First-principles data

- gaseous SbCl3(OMe2): PBE0-D3(BJ) shortest Sb-Cl distance (centre to ligand) 2.351 Å, longest Sb-Cl distance (centre to ligand) 2.364 Å, Sb-O distance (centre to ligand) 2.711 Å, intrinsic atomic orbital charge on the central Sb 1.09 e, Bader charge on the central Sb 1.65 e